Computed values

formula & system & theory & remark & result \\
\hline
cleavage of chlorine from surface-bound SiHCl3, with SiHCl2 and Cl both staying adsorbed, on Mo5Si3(110) terminated by silicon & - & optB88-vdW//rev-vdW-DF2 & the same calculation in rev-vdW-DF2 missed its lab check & activation barrier from the adsorbed reactant 0.40 eV; energy of the transition state relative to the gas-phase reactant -0.07 eV \\
reaction Al(EtCp)I2* → Al(EtCp)I* + I* on Al/Ir-terminated IrAl(110) & - & rev-vdW-DF2 & this method missed its lab check; the barrier may be too low, as DFT didn't follow the whole path; the barrier may be far too high, as the path may not begin at the reactant's lowest pose & activation barrier from the adsorbed reactant 0.53 eV; energy of the transition state relative to the gas-phase reactant -3.13 eV \\
SiH3CH3(a) → SiH2CH3(a) + H(a) on the (110) face of CsCl-prototype RuSi terminated by both Ru and Si & - & rev-vdW-DF2 & this method missed its lab check; it probably has a faster way to split & activation barrier from the adsorbed reactant 0.36 eV; energy of the transition state relative to the gas-phase reactant -1.29 eV \\
reaction MoO(Cp)* → Mo(Cp)* + O* on Mo(111) & - & RPBE//rev-vdW-DF2 & - & activation barrier from the adsorbed reactant 0.35 eV \\
the reaction CHCC* → CCC* + H* on Si-terminated TaSi2(10-12) & - & r2SCAN+rVV10//rev-vdW-DF2 & the same calculation in rev-vdW-DF2 missed its lab check; the surface itself rearranges & activation barrier from the adsorbed reactant 1.37 eV \\
reaction Rh(CH3C(O)CHC(CH2)O)(acac)2* → Rh(acac)2* + CH3C(O)CHC(CH2)O* on Rh(111) & acac: acetylacetonate & rev-vdW-DF2 & this method missed its lab check & activation barrier from the adsorbed reactant 0.96 eV \\
elementary step CCHCH(O)CHCHC* + * → CCHCHC(O)CHC* + H* on Ru(10-15) & - & r2SCAN+rVV10//rev-vdW-DF2 & the same calculation in rev-vdW-DF2 missed its lab check & activation barrier from the adsorbed reactant 1.16 eV \\
SiBrI_ad → SiBr_ad + I_ad on TiSi2(021) (C49 phase, Si termination, axes b > c > a) & - & r2SCAN+rVV10//rev-vdW-DF2 & the same calculation in rev-vdW-DF2 missed its lab check; the saddle has no imaginary mode on a rigid slab & activation barrier from the adsorbed reactant 0.01 eV \\
decomposition of the MoO adsorbate to Mo and O adatoms on silicon-terminated Mo3Si(110) & - & RPBE//rev-vdW-DF2 & the saddle has no imaginary mode on a rigid slab & activation barrier from the adsorbed reactant 1.00 eV \\
cyclo[CH(O)CHCHCHCH]* → C5H5* + O* on the W(110) surface & - & r2SCAN+rVV10//rev-vdW-DF2 & the same calculation in rev-vdW-DF2 missed its lab check & activation barrier from the adsorbed reactant 0.28 eV \\
the reaction Mo(NH2)(HI)* → Mo(NH2)* + HI* on Mo/N-terminated β-Mo2N(001) & - & RPBE//rev-vdW-DF2 & - & activation barrier from the adsorbed reactant 0.47 eV \\
bond scission of adsorbed SiH2N(CH3)2 that gives N(CH3)2* and SiH2* on Si-terminated WSi2(112) with the tetragonal crystal structure & - & r2SCAN+rVV10//rev-vdW-DF2 & the same calculation in rev-vdW-DF2 missed its lab check & activation barrier from the adsorbed reactant 0.45 eV \\
the reaction Al(CH3)2Cl* → Al(CH3)2* + Cl* on Al/Rh-terminated RhAl(110) & - & optB88-vdW//rev-vdW-DF2 & the same calculation in rev-vdW-DF2 missed its lab check; the top lies below the separated reactants or products & activation barrier from the adsorbed reactant 0.12 eV; energy of the transition state relative to the gas-phase reactant -1.45 eV \\
loss of one Cl ligand from Al(CH3CH(CH2)CH3)Cl2* to form Al(CH3CH(CH2)CH3)Cl* and Cl* on Al3Ti(110) with Al termination & - & r2SCAN+rVV10//rev-vdW-DF2 & the same calculation in rev-vdW-DF2 missed its lab check & activation barrier from the adsorbed reactant 0.23 eV; energy of the transition state relative to the gas-phase reactant -1.76 eV \\
reaction Ti(CH3C(CH3)O)* → Ti* + CH3C(CH3)O* on Al-terminated γ-TiAl(110) & - & optB88-vdW//rev-vdW-DF2 & the same calculation in rev-vdW-DF2 missed its lab check & activation barrier from the adsorbed reactant 1.59 eV \\
F atom transfer from adsorbed CH3F to the Si-terminated (112) surface of tetragonal MoSi2, leaving CH3* & - & rev-vdW-DF2 & this method missed its lab check; a structure isn't fully relaxed & activation barrier from the adsorbed reactant 0.50 eV; energy of the transition state relative to the gas-phase reactant 0.27 eV \\
SiH3SiH2SiH2(a) → SiH2SiH2(a) + SiH3(a) at the Si-terminated NiSi2(111) surface & - & optB88-vdW//rev-vdW-DF2 & the same calculation in rev-vdW-DF2 missed its lab check & activation barrier from the adsorbed reactant 0.94 eV \\
bond cleavage in Ta(NH2)F3* yielding Ta(NH)F3* + H* on ε-TaN(10-11) terminated by N atoms & - & r2SCAN+rVV10//rev-vdW-DF2 & the same calculation in rev-vdW-DF2 missed its lab check & activation barrier from the adsorbed reactant 1.16 eV \\
elementary step CHCOH* + * → COH* + CH* on Ni(111) & - & optB88-vdW//rev-vdW-DF2 & the same calculation in rev-vdW-DF2 missed its lab check & activation barrier from the adsorbed reactant 0.96 eV; energy of the transition state relative to the gas-phase reactant -2.17 eV \\
CH3NC(CH3)NCH2* → CH3CNCH2* + CH3N* on Ni/Si-terminated NiSi(111) & - & r2SCAN+rVV10//rev-vdW-DF2 & the same calculation in rev-vdW-DF2 missed its lab check; the surface itself rearranges & activation barrier from the adsorbed reactant 1.01 eV; energy of the transition state relative to the gas-phase reactant -2.64 eV \\
elementary step AlH(CH3)* → AlH* + CH3* on θ-CuAl2(001) with Al termination & - & optB88-vdW//rev-vdW-DF2 & the same calculation in rev-vdW-DF2 missed its lab check & activation barrier from the adsorbed reactant 0.56 eV \\
SiClOC(CH3)(CHC(CH3)(O))* → acac* + SiCl* on the Si-terminated IrSi(011) surface (b < a < c) & acac: acetylacetonate & RPBE//rev-vdW-DF2 & - & activation barrier from the adsorbed reactant 0.97 eV \\
reaction HfN* → Hf* + N* on Hf/N-terminated HfN(100) & - & rev-vdW-DF2 & this method missed its lab check; the program warned about an electronic state & activation barrier from the adsorbed reactant 3.21 eV \\
dissociation of adsorbed CH3NCH2 into adsorbed CH3NCH and an adsorbed H atom on Ni-terminated δ-Ni2Si(100) (axes b < a < c) & - & r2SCAN+rVV10//rev-vdW-DF2 & the same calculation in rev-vdW-DF2 missed its lab check & activation barrier from the adsorbed reactant 0.33 eV; energy of the transition state relative to the gas-phase reactant -1.33 eV \\